DFT results

| compound | symmetry | theory | result |
|---|---|---|---|
| CaIrO3 | R-3, No. 148 | r2SCAN | mean Bader basin volume (Ca) 11.8 Å³; mean Bader basin volume (Ir) 12.9 Å³; mean Bader basin volume (O) 12.8 Å³ |
| C21H15BrN2S | P-1 | r2SCAN+SOC | valence spin splitting 0.00 meV; valence spin splitting coefficient α 0.00 eV Å; conduction spin splitting 0.00 meV; conduction spin splitting coefficient α 0.00 eV Å |